We ran PET-OMAD-S (machine-learned potential) on ZnSn2Te3 (space group P-3m1) and found that its formation energy from the elements is -0.2 eV per atom. When CuPt (space group P4/mmm) is calculated with PET-OMat-S (machine-learned potential), the lowest zone-center optical phonon frequency (negative if imaginary) is 155.7 1/cm. We ran PBEsol on PbHfBa2O6 (space group P4/mmm) (remark: doubtful: it includes the strain energy of another functional's geometry) and found that its formation energy from the elements is -2.7 eV per atom. We ran r2SCAN on Al3CuRu4Nb2 (space group Amm2) (+1.6% biaxial strain in the (010) plane) and found that its a-axis lattice constant is 3.138 Å, its lattice constant b is 4.210 Å, its cell parameter along the c axis is 22.04 Å, its ρ_calc is 8.379 g/cm3, its average nearest-neighbor distance is 2.610 Å and its largest Ru–ligand distance in the first coordination shell is 3.139 Å.